First-principles data

L12 Fe3Pt, Ru dopant on a Pt site, 1 in 8 / DFT (r2SCAN) (remark: doubtful) / net spin moment of the cell: 75.83 μB
β-PbO2 (space group P42/mnm), (001) surface, 6.8 Å film / SCAN / electron affinity: 6.84 eV
RbK2I3 (space group No. 164) / DFT (r2SCAN) / mean electron effective mass: 0.34 electron masses
TaNb2Mo3 (space group No. 65), Hf dopant on a Mo site (next to 4 Mo and 4 Nb), 1 in 12 / DFT (r2SCAN) / density of states within about 0.4 eV of the Fermi level: 0.831 states/eV per atom
La2Ir3PdAl4 (space group No. 115), Au dopant on a Pd site, 1 in 4 / DFT-PBEsol / substitution energy: 0.61 eV
Mg3RuPd2Sn3 (space group No. 189), (10-10) surface plane, 6.6 Å film / r²SCAN+SOC / density of states within about 0.2 eV of the Fermi level: 0.552 states/eV per atom
In2Al3N5 (space group No. 5), (100) surface plane, 14.6 Å film / DFT (r2SCAN) / surface energy: 2.82 J/m²
Ba3Fe2ZnO9 (space group No. 164) / hybrid DFT (HSE06) / largest spin moment on one atom: 3.144 μB
Sn2PtS2Se4 (space group P3m1), neutral S vacancy (next to 3 Sn), 36-atom cell, from the pure elements / DFT (r2SCAN) (remark: doubtful: it includes the strain energy of another functional's geometry) / formation energy: 1.71 eV
Hf2As (space group No. 189), (10-10) surface plane, 12.5 Å film / r²SCAN+SOC / surface energy: 1.47 J/m²
Ba3Pb5O8 (space group I4mm) / rev-vdW-DF2 (remark: doubtful: it relaxed to a cell whose proportions differ from the given one's by over 8%) / formation energy: -1.79 eV per atom
KLiCu2Cl4 (space group No. 23), (001) surface plane, 8.0 Å film / DFT-PBEsol / electron affinity: 2.91 eV
Ag2CuAl2 (space group No. 160), Ni dopant on a Cu site, 1 in 7 / DFT (r2SCAN) / lattice constant a: 2.860 Å / lattice constant c: 32.80 Å / mean distance from the doped site to its 12 nearest neighbours: 2.713 Å / change in volume per atom: -0.293 %
Mg2CdZn2S5 (space group No. 119), (100) surface plane, 5.9 Å film / HSEsol / calculated band gap: 3.32 eV
alpha-trizinc diphosphide (space group No. 137), W dopant on a Zn site (site 1 of 3), 1 in 24 / vdW-DF-cx / calculated gap between filled and empty levels: 0.000 eV
LiTi3Co8Si4 (space group No. 221) / DFT-PBEsol / net magnetic moment: 0.31 μB per atom
ZrIrAs (space group No. 157), neutral As vacancy (next to 3 Ir and 6 Zr), 27-atom cell / r²SCAN+rVV10 / density of states within about 0.4 eV of the Fermi level: 0.539 states/eV per atom
NbMo3S3Se5 (space group No. 8), neutral Mo vacancy (next to 2 S and 4 Se), 24-atom cell, from the pure elements / PET-OMat-S (machine-learned potential) (remark: doubtful: it includes the strain energy of another functional's geometry) / formation energy: 5.19 eV
Tl2ReCl6 (space group No. 225), (111) surface plane, 5.6 Å film / BLYP (remark: not the ground state) / electron affinity: 4.38 eV
CoPdO3 (space group No. 148) / r²SCAN+rVV10 (remark: doubtful: a missing or small moment may come from starting with too little spin, or none) / density of states within about 0.4 eV of the Fermi level: 0.662 states/eV per atom
InSnCrF6 (space group No. 143), two-dimensional crystal, 1 layer / rev-vdW-DF2 / net magnetic moment: 0.33 μB per atom
Au14CuGe (space group No. 38), neutral Au vacancy (site 4 of 7), 32-atom cell / r²SCAN+D3(BJ) / density of states within about 0.4 eV of the Fermi level: 0.313 states/eV per atom
V6WMn (space group P4/mmm) / hybrid DFT (HSE06) / density of states within about 0.4 eV of the Fermi level: 0.935 states/eV per atom
K2CaSn2S4 (space group No. 12), (010) surface plane, 6.0 Å film / hybrid DFT (HSE06) / surface energy: 0.35 J/m²
NaTaN2 (space group No. 122), neutral Na vacancy, 32-atom cell / revPBE0 (remark: doubtful: the run may have ended in a false, metastable or unconverged electronic or spin state) / calculated widest gap near the Fermi level: 3.512 eV / calculated gap between filled and empty levels: 0.000 eV / largest spin moment on one atom: 0.166 μB
Pd3CuZn (space group No. 63), (001) surface plane, 8.1 Å film / PBEsol+DMFT (remark: doubtful: differences from other cells or methods may come from unequal k-meshes, smearings or other settings) / mass enhancement of the quasiparticles: 1.007
MnPt7Si2 (space group I4/mmm), (100) surface, 5.9 Å film / HSE12s (remark: not the ground state) / calculated band gap: 0.00 eV
Ba2MgAs2 (space group No. 36), (100) surface plane, 6.8 Å film / SCAN+rVV10 (remark: doubtful: it includes the strain energy of another functional's geometry) / surface energy: 0.95 J/m²
Sc2NiPtCu2Sn2 (space group No. 115) / DFT (LDA) / density of states within about 0.4 eV of the Fermi level: 0.391 states/eV per atom
Ba2Au6SiGe (space group No. 99) / AM05 / density of states within about 0.4 eV of the Fermi level: 0.415 states/eV per atom
Mg3Y3Ir2Zn (space group No. 157), Ta dopant on an Y site, 1 in 9 / DFT-PBEsol / density of states within about 0.4 eV of the Fermi level: 0.663 states/eV per atom
Au6Cu5 (space group No. 71), (001) surface plane, 5.9 Å film / HSEsol (remark: doubtful: it includes the strain energy of another functional's geometry) / surface energy: 1.28 J/m²